Simulation summary

Within HISS, a Si dangling bond (backed by three C) near the interface of Al2O3 on 4H-SiC(0001) (0.8 Å into the 4H-SiC from interface 1, the Si face, (0001), of 4H-SiC against Al2O3, total charge 0, reaction: Si• + NH3 → Si-NH2 + H) (remark: one path at one site in one model; an end point may not be fully relaxed; not checked against measurements) is found to have a FS energy referenced to the separated reactants, neutral dangling bond and gas-phase NH₃ of -0.19 eV.